{"compound": "Cl6 Cs2 Cu1 In1", "space_group": "P-3m1, #164", "method": "PET-OMAD-S (machine-learned potential)", "mean atomic volume [A^3/atom]": 27.6}